With Stillinger-Weber (force field), we obtain for ordered Cd0.5Hg0.25Zn0.25Se (space group Amm2) an incompressibility of 57 GPa.
Calculations on Al4 Br4 S2 Se1 Te1 (space group P1) with optB88-vdW yield an incompressibility of 16 GPa.
Calculations on B4 In1 Sc3 (space group Pmmm) with HSE yield an incompressibility of 135 GPa.
With PET-OMat-S (machine-learned potential), we obtain for Hf2 Sn1 (space group Cmmm) an incompressibility of 107 GPa.
Calculations on CoNi5 (space group P4/mmm) with MEAM (force field) yield an incompressibility of 195 GPa.
With GGA-PBEsol, we obtain for Ag1 Au1 Ga4 In2 La2 (space group C2) an incompressibility of 81 GPa.
With GGA-PBEsol, we obtain for BaNb2O6 (space group C2/m) an incompressibility of 88 GPa.
Calculations on NbCu2 (space group P6/mmm) with MACE-MPA-0 (machine-learned potential) yield an incompressibility of 181 GPa.
Calculations on ordered Rb0.5K0.5TlBr2 (space group P2/m) with PET-MAD-S 1.6 (machine-learned potential) yield an incompressibility of 16 GPa.
Calculations on Al1 Ga4 In1 N1 Sb5 (space group Cm) with PET-OMat-S (machine-learned potential) yield an incompressibility of 48 GPa.
Calculations on Br3 Cl3 Cs2 Te1 (space group Cm) with MACE-MPA-0 (machine-learned potential) yield an incompressibility of 9 GPa.
With SevenNet-0 (machine-learned potential), we obtain for Sr2Au (space group Fm-3m) an incompressibility of 24 GPa.
Calculations on Ca4TaNbAs6 (space group C2) with PET-OMat-S (machine-learned potential) yield an incompressibility of 49 GPa.
With SevenNet-l3i5 (machine-learned potential), we obtain for Ni2 W3 (space group C2/m) an incompressibility of 229 GPa.
Calculations on Ga5 In2 N7 (space group I-4m2) with GGA-PBEsol yield an incompressibility of 170 GPa.
With GGA-PBEsol, we obtain for RbCsI2S6 (space group Pm) an incompressibility of 14 GPa.
Calculations on Al2 Ca1 Mg1 Zn2 (space group P-3m1) with MACE-MPA-0 (machine-learned potential) yield an incompressibility of 47 GPa.
With PET-OMat-S (machine-learned potential), we obtain for kesterite copper cadmium germanium sulfide an incompressibility of 67 GPa.
With SevenNet-0 (machine-learned potential), we obtain for Al2 As2 In1 N1 (space group Cm) (remark: doubtful: it relaxed to a cell whose proportions differ from the given one's by over 8%) an incompressibility of 70 GPa.
Calculations on ordered In0.2Ga0.8N (space group Imm2) with GGA-PBEsol yield an incompressibility of 175 GPa.
With PET-OMat-S (machine-learned potential), we obtain for Cu2 Mg1 Se1 Sn1 Te3 (space group Cm) an incompressibility of 45 GPa.
Calculations on Al2 Hf1 Mg1 N4 (space group P2/m) with GGA-PBEsol yield an incompressibility of 230 GPa.
Calculations on ordered Ca4NSbTe0.5Se0.5 (space group Amm2) with MACE-MPA-0 (machine-learned potential) yield an incompressibility of 48 GPa.
With PET-OMat-S (machine-learned potential), we obtain for chalcopyrite BeGeN2 an incompressibility of 190 GPa.
With HSE, we obtain for In1 Mo1 Zr2 (space group P4/mmm) an incompressibility of 125 GPa.
Calculations on Al4 Cd1 Pd1 Y2 (space group Amm2) with GGA-PBEsol yield an incompressibility of 91 GPa.
With GGA-PBEsol, we obtain for ordered FeAl0.5Ga1.5 (space group C2) (remark: doubtful) an incompressibility of 135 GPa.
With GGA-PBEsol, we obtain for Cu3 K2 P2 Rb1 (space group R-3m) an incompressibility of 30 GPa.
Calculations on BaSr2Ga (space group P4mm) with PET-OMAD-S (machine-learned potential) yield an incompressibility of 16 GPa.
With PET-OMat-S (machine-learned potential), we obtain for SrLa2Cu (space group P4mm) an incompressibility of 24 GPa.
Calculations on Cd2ZnSeTe2 (space group I-4m2) with PBEsol+D3 yield an incompressibility of 52 GPa.
Calculations on Ge2 Ir1 La1 Pt1 (space group I-4m2) with GGA-PBEsol yield an incompressibility of 140 GPa.